Within SG4, CdZnTiSe4 (I-4) is found to have a heat of formation of -0.64 eV per atom.

Ni3Pb4 (#166) was studied in MACE-MPA-0 (machine-learned potential), where its heat of formation equals 0.11 eV per atom.

Within r2SCAN meta-GGA, VFe2Ni5 (#139) (remark: doubtful) is found to have a heat of formation of -0.10 eV per atom.

Cr2Ti3O8 (#12) was studied in r2SCAN meta-GGA, where its heat of formation equals -2.87 eV per atom.

CdMg2ZnTe4 (Pmm2) was studied in MS1, where its heat of formation equals -0.70 eV per atom.

Within rMS-RPBEl, Tl2NbSCl5 (I4mm) (remark: doubtful: it relaxed to a cell whose proportions differ from the given one's by over 8%) is found to have a heat of formation of -1.03 eV per atom.

Within mBEEF, Sn5Te7 (#164) (remark: doubtful: it includes the strain energy of another functional's geometry) is found to have a heat of formation of -0.18 eV per atom.

MgY2Ni4Si3 (#115) was studied in r2SCAN meta-GGA, where its heat of formation equals -0.72 eV per atom.

Pt2Se3 (R-3m) was studied in HSE06 hybrid DFT (remark: doubtful: it includes the strain energy of another functional's geometry), where its heat of formation equals -0.23 eV per atom.

Within MACE-MPA-0 (machine-learned potential), Rh6MnCuGa8 (I4/mmm) is found to have a heat of formation of -0.53 eV per atom.

PrVO3 (#221) was studied in r2SCAN meta-GGA (remark: doubtful), where its heat of formation equals -3.23 eV per atom.

Within MS0, PbSrSbBr (#160) (remark: doubtful: it includes the strain energy of another functional's geometry) is found to have a heat of formation of -1.13 eV per atom.

Rb2Sc2Bi2S (#139) was studied in optPBE-vdW, where its heat of formation equals -1.04 eV per atom.

pyrochlore Ca2Ta2O7 was studied in MACE-MPA-0 (machine-learned potential), where its heat of formation equals -3.21 eV per atom.

Within WC, K6Na6BiSb3 (#8) (remark: doubtful: it includes the strain energy of another functional's geometry) is found to have a heat of formation of -0.48 eV per atom.

Within DFT (PBEsol), ordered SrPbSi0.5Ge0.5 (#74) is found to have a heat of formation of -0.19 eV per atom.

Within r2SCAN meta-GGA, Nb3Ir3Ge2Si (#189) is found to have a heat of formation of -0.63 eV per atom.

Within PET-OMAD-S (machine-learned potential), Ag6AsPTe8 (#6) is found to have a heat of formation of 0.08 eV per atom.

HfSiC2 (#186) was studied in DFT (PBEsol), where its heat of formation equals -0.03 eV per atom.

ZnMoH6 (R-3m) was studied in DFT (PBEsol), where its heat of formation equals 0.33 eV per atom.

Within rev-vdW-DF2, AgC2Se2O6F6 (#2) is found to have a heat of formation of -0.93 eV per atom.

Sc2OsAg (P4/mmm) was studied in SevenNet-0 (machine-learned potential), where its heat of formation equals -0.45 eV per atom.

Within DFT (PBEsol), Rb2ZnF2I2 (#139) is found to have a heat of formation of -1.84 eV per atom.

Within mBEEF, Ti3MoCo2Si3 (#38) (remark: doubtful: it includes the strain energy of another functional's geometry) is found to have a heat of formation of -0.68 eV per atom.

Hf3WSi2C6 (#156) was studied in DFT-LDA (remark: doubtful: it includes the strain energy of another functional's geometry), where its heat of formation equals 0.09 eV per atom.

Ba2SrMgS4 (#10) was studied in PET-MAD-S 1.6+D3(BJ) (machine-learned potential), where its heat of formation equals -2.26 eV per atom.

Within PET-OMat-S (machine-learned potential), CdHgGe2P3As (P1) is found to have a heat of formation of -0.03 eV per atom.

Within HSE06 hybrid DFT, CaWS4 (#13) is found to have a heat of formation of -0.91 eV per atom.

Within SCAN+rVV10, SnSi4O9 (#5) is found to have a heat of formation of -2.78 eV per atom.

Within DFT (PBEsol), FeCo6Ga3 (#11) is found to have a heat of formation of -0.17 eV per atom.

ordered Cd0.5Mg0.5Se0.75Te0.25 (#156) was studied in DFT (PBEsol), where its heat of formation equals -0.81 eV per atom.

Rb2PdHg2Cl8 (#12) was studied in HSE06 hybrid DFT, where its heat of formation equals -1.16 eV per atom.